Calculated properties

1. Si(100)-(2×1), with one H on each dimer atom versus methylated amorphous SiO2 (a model of SiOCH), with 2.8 Si-CH3 and 1.4 OH per nm², initial uptake of SiH3(NSi2H6) with no inhibitor, precursor at 10 Pa: transition-state theory on optB88-vdW//r2SCAN+rVV10 (no better than guessing on published processes) (remark: r2SCAN+rVV10 missed its lab check on sticking probabilities; first steps on ideal surfaces, not a film's selectivity; one patch of a glass that a learned potential made; the slab may have a lower form; this approach missed its lab check on selectivity) log10 of the uptake rate on H-terminated Si over that on SiOCH (150 °C) -11.3, log10 of the uptake rate on H-terminated Si over that on SiOCH (250 °C) -9.0, log10 of the uptake rate on H-terminated Si over that on SiOCH (350 °C) -7.5